* ZrGe in Pnma, (001) surface, 13.4 Å film: r2SCAN+SOC near-Fermi-level density of states (DOS, window half-width ≈ 0.2 eV) 0.474 states/eV per atom
* Ti4AuN3 in P63/mmc, Cl substituting for N (site 1 of 2), 16.7% Cl: mBEEF near-Fermi-level density of states (DOS, window half-width ≈ 0.4 eV) 0.562 states/eV per atom
* VCr2CoRh4 in I4/mmm: DFT (PBEsol) (remark: doubtful) ΔHf -0.12 eV/atom
* BiTeS2O in P4/nmm, (101) surface, 11.3 Å film: HSE06 hybrid DFT (remark: doubtful) near-Fermi-level density of states (DOS, window half-width ≈ 0.2 eV) 0.193 states/eV per atom
* Ba6 F2 N1 O3(010) surface in C2/m, monoclinic, slab thickness = 11.7 Å: DFT (PBEsol) specific surface energy 0.40 J/m²
* ScGe in Cmcm, As substituting for Ge, 25% As: LAK near-Fermi-level density of states (DOS, window half-width ≈ 0.4 eV) 0.398 states/eV per atom
* Ag1 Ga1 O1 S1 in I2_12_12_1, orthorhombic: DFT (PBEsol) atomic volume 16.7 A^3/atom
* Pd8 Te1(100) surface in I4/mmm, tetragonal, slab thickness = 8.3 Å: PET-MAD-S 1.6 (machine-learned potential) specific surface energy 1.56 J/m²
* B1 N2 Ti4 in Cmcm, orthorhombic, C dopant on a B site, site fraction 1/6: r2SCAN meta-GGA cell length a 3.042 Å, lattice constant b 9.862 Å, cell length c 10.18 Å, mean dopant–neighbour distance over the 6 closest atoms 2.292 Å, volume change per atom -0.619 %
* Au4 Ge1 Sr5(110) surface in P4/mmm, tetragonal, slab thickness = 10.6 Å: r2SCAN meta-GGA specific surface energy 0.58 J/m²
* Ge6 Ni6 Y1(10-11) surface in P6/mmm, hexagonal, slab thickness = 7.7 Å: HISS calculated VBM–CBM gap 0.00 eV
* Co1 Pt1 Zr4(100) surface in I422, tetragonal, slab thickness = 9.7 Å: r2SCAN+rVV10 work function φ 2.92 eV
* S1 Se1 W1 in Pmma, orthorhombic, nanosheet, 4L: HSE06+D3(BJ) conduction band minimum below the vacuum level 3.77 eV
* Al3 Ir2 Rh1 Zr3 in P-62m, hexagonal: HSE06 hybrid DFT (remark: doubtful: it includes the strain energy of another functional's geometry) ΔHf -1.07 eV/atom
* Pb3S2Se in Immm, (010) surface, 12.0 Å film: HISS valence band maximum below the vacuum level 5.00 eV
* BaB2GeO6 in R-3: DFT (PBEsol) B0 119 GPa
* N1 Sc3 Si1, film with its surfaces parallel to the (100) planes, ~9 Å thick, indexed on the ordered crystal's axes, outermost Sc replaced by In: HSE03+SOC work function φ 3.87 eV
* Ba3 Hf2 Mn1 O9 in P-3m1, trigonal: DFT (PBEsol) cell length a 5.719 Å, cell length c 7.010 Å, volumetric mass density 8.096 g cm⁻³, ⟨dNN⟩ 2.155 Å, average bond length from Hf to its 6 closest atoms 2.070 Å
* Fe2 Pd5 Pt2(100) surface in C2/m, monoclinic, slab thickness = 8.2 Å: vdW-DF (remark: doubtful: it includes the strain energy of another functional's geometry) specific surface energy 1.54 J/m²
* Ag4 Al2 La1(100) surface in I4/mmm, tetragonal, slab thickness = 10.4 Å: MS-B86bl (remark: doubtful) near-Fermi-level density of states (DOS, window half-width ≈ 0.2 eV) 0.501 states/eV per atom
* aluminum sulfide in R-3c, rhombohedral: HSE06 hybrid DFT ΔHf -1.15 eV/atom; vs experiment: Al2S3 (P61): formation enthalpy -172.9 kcal/mol (298 K, combustion microbomb calorimetry)
* Ga1 Ge1 Y1(11-20) surface in P3m1, trigonal, slab thickness = 8.2 Å: DFT-LDA near-Fermi-level density of states (DOS, window half-width ≈ 0.2 eV) 0.453 states/eV per atom
* Al1 Cu1 Pt2 in P4/mmm, tetragonal, Cd dopant on an Al site, site fraction 1/8: BEEF-vdW ΔE_sub 1.79 eV
* Br1 Po1 Rh1, neutral missing Rh atom in a sheet, 36-atom supercell: DFT-LDA valence band maximum below the vacuum level 5.12 eV